{"formula": "HfAgZn", "sg": "#187", "xc": "PBEsol", "volume [Å^3/atom]": 17}